Calculated properties

reaction MoCp(CO)2* → MoCp(CO)* + CO* on Mo(111) by harmonic transition-state theory on r2SCAN+rVV10//rev-vdW-DF2 (remark: the same calculation in rev-vdW-DF2 missed its lab check on barriers; an adsorbate's ring lies on the surface, and has nearly left its metal; the saddle has no imaginary mode on a rigid slab) → common logarithm of the rate constant of the back reaction in s⁻¹ per site, at 300 °C and unit coverages 8.8
decomposition of SiH2I2* to SiH2I* + I* over silicon-terminated C54 TiSi2(111) with additional preadsorbed silicon (8.8 atoms/nm²), cell cross-section 1.36 nm^2 by harmonic transition-state theory on RPBE//rev-vdW-DF2 → common logarithm of the rate constant of the back reaction in s⁻¹ per site, at 300 °C and unit coverages 1.5, log10 of the fraction of gas-phase collisions with the surface that lead to reaction at 300 °C -12.2
RuCl2(CO)3* + AlH3* → RuCl(CO)3* + AlH3Cl* on Ru(0001) by harmonic transition-state theory on optB88-vdW//rev-vdW-DF2 (remark: the same calculation in rev-vdW-DF2 missed its lab check on barriers; a ligand is bound by another atom than usual; the saddle has no imaginary mode on a rigid slab; the saddle is mainly another motion than the bond's breaking) → common logarithm of the rate constant of the back reaction in s⁻¹ per site, at 300 °C and unit coverages -0.1
Al(CH3)3* + NiCl2* → Al(CH3)3Cl* + NiCl* on NiAl(100) (Al termination) by harmonic transition-state theory on optB88-vdW//rev-vdW-DF2 (remark: the same calculation in rev-vdW-DF2 missed its lab check on barriers; a bond is so stretched that an adsorbate may be little more than its pieces; only an estimate, as no saddle converged; further bonds break past the saddle) → common logarithm of the rate constant of the back reaction in s⁻¹ per site, at 300 °C and unit coverages 12.1
surface reaction in which Ir(cod)(Cp)* splits into Ir(cyclo[CCHCHCHCH])(cod)* and H* on an Ir(100) slab, cod: 1,5-cyclooctadiene by harmonic transition-state theory on r2SCAN+rVV10//rev-vdW-DF2 (remark: the same calculation in rev-vdW-DF2 missed its lab check on barriers; an adsorbate's ring lies on the surface, and has nearly left its metal) → common logarithm of the rate constant of the back reaction in s⁻¹ per site, at 300 °C and unit coverages -26.1